Simulation summary

DFT-r2SCAN predicts that trigonal ZrSeS (No. 156) has a computed least direct gap of 1.58 eV.
DFT-r2SCAN gives rhombohedral Ho2BeO6C (No. 155) a formation energy of -2.98 eV/atom.
DFT-HSE06 predicts that hexagonal Zn2Rb2AsP (No. 187) has a computed band gap of 1.18 eV.
r2SCAN+rVV10 predicts that SbSeI (Pnma) has a net magnetic moment of 0.00 μB/atom.
optB86b-vdW predicts that CrVO4-type InPO4 has a density of 4.75 g/cm³. Experimentally, InPO4 (Cmcm) has a density of 4.9 g/cm³.
DFT-r2SCAN gives monoclinic MoCaO3F2 (No. 9) a computed band gap of 3.16 eV.
an optimally tuned hybrid (PBE-based, with a spin-orbit correction) predicts that trigonal V2Tl4O7 (No. 164) has a computed excess of the least direct gap over the band gap, by the optimally tuned hybrid of 0.02 eV.
DFT-r2SCAN gives orthorhombic Ga3Ca4Te (No. 63) a density of 3.67 g/cm³, an energy above competing phases of 31 meV/atom, a cohesive energy of 3.24 eV/atom and a states at Fermi level of 0.55 per eV per atom.